DFT results

clean TiN(100), C atom (in C2H6N; bonded to 3 H and N; C-N 1.45 Å) of the adsorbed product of the step Hf(NMe2)3* → Hf(NMe2)2* + NMe2* (earlier: Hf(NMe2)4 dissociates at its bond to NMe2), coverage 0.86 × 10¹⁴ cm⁻² by r2SCAN+rVV10 (remark: the program warned about the relaxation's electronic state; the product may have lower forms) → shortest bond length C-H 1.08 Å, longest bond length C-H 1.10 Å, height above the adsorbate-free surface's top heavy atom 2.9 Å
amorphous In-Ga mixed oxide with a molar In-to-Ga ratio of 3:1, O atom (bonded to 2 In and 1 Ga; 3.94 Å from the defect) at an O vacancy (charge 0; the missing O was bonded to 2 In and 1 Ga; nearest metals In at 1.9 Å, In at 2.1 Å, Ga at 2.1 Å, In at 3.4 Å and In at 3.5 Å) by LAK on r2SCAN geometries (remark: such values missed their lab check; a learned potential made the glass; it may ionize in a larger cell) → quadrupole coupling C_Q of ¹⁷O 5.05 MHz